Simulation summary

We ran rev-vdW-DF2 on the reaction Mo(CH2CHCH2)Cp(CO)2* → Mo(cyclo[CCHCHCHCH])(CH2CHCH2)(CO)2* + H* on Mo(110) precovered with 2.9 CH2CHCH2 per nm² (A = 1.75 nm²) (remark: this method missed its lab check on clean surfaces' barriers; the layer rearranges into a higher form than its reference, and a lower one may exist; the search may have missed a lower arrangement of the layer) and found that its apparent activation barrier, referenced to the gas-phase reactant is -1.38 eV and its difference in gas-referenced transition-state energy between the covered and clean surfaces (covered − clean) is 2.85 eV.
We ran optB88-vdW//rev-vdW-DF2 on cleavage of iodine from surface-bound SiFI3, with SiFI2 and I both staying adsorbed, on tetragonal MoSi2(112) terminated by silicon (remark: the same calculation in rev-vdW-DF2 missed its lab check) and found that its apparent activation barrier, referenced to the gas-phase reactant is -1.91 eV.
When the reaction CH3OH* → CH2OH* + H* on Ir(111) precovered with 13.6 F per nm² (1.03 nm² cell) is calculated with r²SCAN+rVV10//rev-vdW-DF2 (remark: the same calculation in rev-vdW-DF2 missed its lab check on clean surfaces' barriers; any barrier to entering the layer is left out), the apparent activation barrier, referenced to the gas-phase reactant is -1.74 eV.
When decomposition of Br2* to 2 Br* on Si-terminated TaSi2(10-12) is calculated with optB88-vdW//rev-vdW-DF2 (remark: the same calculation in rev-vdW-DF2 missed its lab check; the saddle is mainly another motion than the bond's breaking; a reactant or product has no intact minimum), the apparent activation barrier, referenced to the gas-phase reactant is -0.86 eV.
We ran optB88-vdW//rev-vdW-DF2 on the reaction N2H4* → NH2NH* + H* on Rh(111) precovered with 4.0 NH per nm² (1.01 nm² cell) (remark: the same calculation in rev-vdW-DF2 missed its lab check on clean surfaces' barriers; any barrier to entering the layer is left out) and found that its apparent activation barrier, referenced to the gas-phase reactant is -0.33 eV.
We ran optB88-vdW//rev-vdW-DF2 on SiCl3CH3* → SiCl2CH3* + Cl* on Co/Si-terminated CoSi(100) (remark: the same calculation in rev-vdW-DF2 missed its lab check; DFT didn't follow the whole path) and found that its apparent activation barrier, referenced to the gas-phase reactant is -0.41 eV.
We ran rev-vdW-DF2 on CH3OH(ad) → CH3O(ad) + H(ad) on EtCp/Ru(0001) (EtCp precoverage 1.3 × 10¹⁴ cm⁻²) (A = 1.59 nm²) (remark: this method missed its lab check on clean surfaces' barriers; any barrier to entering the layer is left out) and found that its apparent activation barrier, referenced to the gas-phase reactant is -0.11 eV.
When the reaction cyclo[CH2CH2CH2CH2CH2]* → cyclo[CH2CH2CH2CH2CH]* + H* on Si-terminated TiSi(210) (axes b < c < a) is calculated with RPBE//rev-vdW-DF2, the apparent activation barrier, referenced to the gas-phase reactant is 1.54 eV.
When the reaction Al(C2H5)3* → Al(C2H5)2* + C2H5* on Al/Ni-terminated NiAl(110) precovered with 3.2 C2H5 per nm² (0.94 nm² cell) is calculated with RPBE//rev-vdW-DF2 (remark: the saddle has no imaginary mode on a rigid slab), the apparent activation barrier, referenced to the gas-phase reactant is 1.42 eV and the difference in gas-referenced transition-state energy between the covered and clean surfaces (covered − clean) is 0.99 eV.
We ran r²SCAN+rVV10//rev-vdW-DF2 on the reaction Cu(hfac)2* → Cu(CF3C(O)CC(CF3)O)(hfac)* + H* on Al-terminated θ-CuAl2(001) precovered with 15.9 Al per nm² (1.83 nm² cell, hfac: hexafluoroacetylacetonate) (remark: the same calculation in rev-vdW-DF2 missed its lab check on clean surfaces' barriers; only an estimate, as no saddle converged) and found that its apparent activation barrier, referenced to the gas-phase reactant is -2.31 eV.
We ran RPBE//rev-vdW-DF2 on H elimination from cyclo[CH2CH2CH2CH2CH2CH2]* to give cyclo[CH2CH2CH2CH2CH2CH]* + H* on the Si-terminated (112) face of tetragonal WSi2 and found that its apparent activation barrier, referenced to the gas-phase reactant is 1.80 eV.
We ran RPBE//rev-vdW-DF2 on the surface reaction SiCl3CH3_ads → CH3_ads + SiCl3_ads on NiSi2(111), Si termination and found that its apparent activation barrier, referenced to the gas-phase reactant is 1.86 eV.
We ran RPBE//rev-vdW-DF2 on the reaction SiH3OC(CH3)(CHC(CH3)(O))* → SiH2OC(CH3)(CHC(CH3)(O))* + H* on Si-terminated MnP-type RhSi(011) (axes b < a < c) (remark: the saddle is mainly another motion than the bond's breaking) and found that its apparent activation barrier, referenced to the gas-phase reactant is -0.27 eV.
When the reaction SiH3OC(CH3)(CHC(CH3)(O))* → SiH2OC(CH3)(CHC(CH3)(O))* + H* on Sc/Si-terminated ScSi(010) (axes c < a < b) is calculated with RPBE//rev-vdW-DF2 (remark: it probably has a faster way to split), the apparent activation barrier, referenced to the gas-phase reactant is -1.20 eV.
We ran optB88-vdW//rev-vdW-DF2 on Zn(C2H5)Cl* → ZnCl* + C2H5* on Ni(111) (remark: the same calculation in rev-vdW-DF2 missed its lab check; only an estimate, as no saddle converged; a reactant or product has no intact minimum) and found that its apparent activation barrier, referenced to the gas-phase reactant is -1.17 eV.